Simulation summary

At the r2SCAN+rVV10 level, α-quartz SiO2(0001) terminated by 9.7 geminal silanols per nm², after OH → F exchange of 9.7 per nm² (lateral cell area of 1.44 nm²) shows a highest occupied state of the slab relative to the vacuum level of -9.31 eV and a conduction band minimum of the slab relative to vacuum of -2.77 eV.